First-principles data

r2SCAN+rVV10 predicts that orthorhombic KSn₃As₃ in Pnma has a net spin moment of 0.00 μB/atom.
r²SCAN predicts that cubic Cu₂MnSn in Fm3̄m has a net spin moment of 1.03 μB/atom. When Cu2MnSn (Fm-3m) is measured, the saturation moment per atom is 1.02 μB.
r²SCAN predicts that monoclinic CaSeO₃ in P2₁/c has a net spin moment of 0.00 μB/atom.
r²SCAN gives RbSrNb2O6 in P4/mmm a net spin moment of 0.00 μB/atom.
r²SCAN gives hexagonal ThCu₃ in P6₃/mmc a net spin moment of 0.00 μB/atom.
HSE06 predicts that rhombohedral SnP₂Se₆ in R3 has a net spin moment of 0.00 μB/atom.
r2SCANh gives orthorhombic Sr₂Ta₂O₇ in Cmcm a net spin moment of 0.00 μB/atom.
r2SCAN+U gives Cr2F5 in C2/c a net spin moment of 0.00 μB/atom.
r²SCAN predicts that tetragonal CaZnBi₂ in P4/nmm has a net spin moment of 0.00 μB/atom.
r²SCAN predicts that monoclinic BiCrO₃ in C2/c has a net spin moment of 0.00 μB/atom. As measured, BiCrO3 (C2/c) has a saturation moment per atom of 0.01 μB (in a saturating field, approximate weak net moment of antiferromagnet, below 120 K).
r2SCANh gives orthorhombic VO in Pmmn a net spin moment of 0.00 μB/atom.
HSEsol predicts that monoclinic TlMn₂S₄ in P2/m (remark: the magnetic order is undecided) has a net spin moment of 1.00 μB/atom.
r²SCAN predicts that monoclinic Ni₃RhSi₄ in P2₁/m has a net spin moment of 0.00 μB/atom.
r²SCAN predicts that Sc2OSe2 in C2/m has a net spin moment of 0.00 μB/atom.
r²SCAN predicts that trigonal MnCoGa in P3m1 (remark: the magnetic order is undecided) has a net spin moment of 0.35 μB/atom.
r²SCAN gives Sr3Y2Ge3O12 in Ia-3d a net spin moment of 0.00 μB/atom.
r²SCAN gives B20 FeGe a net spin moment of 0.00 μB/atom. When it is measured, the saturation moment per atom is 0.5 μB (B20, bulk, field-saturated helimagnet).
r²SCAN gives tetragonal ScTiSn in I4/mmm a net spin moment of 0.57 μB/atom.
r2SCAN+U gives ZnNiGe2O6 in R3 a net spin moment of 0.00 μB/atom.
r2SCAN+rVV10 predicts that orthorhombic Pr₃Sb₂Te in Immm (remark: 4f moments left out) has a net spin moment of 0.00 μB/atom.
PBE0 gives tetragonal MgBeTe₂ in I4̄2d a net spin moment of 0.00 μB/atom.
r2SCAN+rVV10 predicts that La2Sc2O in P4/mmm has a net spin moment of 0.00 μB/atom.
r²SCAN predicts that Sc2AsS in I41/amd has a net spin moment of 0.00 μB/atom.
HSE06 predicts that trigonal Mg₄Mo₂O₉ in P3̄c1 has a net spin moment of 0.00 μB/atom.
vdW-DF-cx predicts that trigonal Bi₂Ge₂Te₅ has a net spin moment of 0.00 μB/atom.
r²SCAN gives monoclinic W₂As₃ in C2/m a net spin moment of 0.00 μB/atom.
r2SCAN+U predicts that Ca2MnSnO6 in P21/c has a net spin moment of 0.30 μB/atom.
r²SCAN gives Ca3InN3 in P63/m a net spin moment of 0.00 μB/atom.
r²SCAN gives CrVO₄-III a net spin moment of 0.00 μB/atom.
r²SCAN gives TiP-type ZrAs in P63/mmc a net spin moment of 0.00 μB/atom.
r²SCAN gives SnP in I4mm a net spin moment of 0.00 μB/atom.
r2SCAN+rVV10 gives hexagonal Y₂PdSb₂ in P6₃mc a net spin moment of 0.00 μB/atom.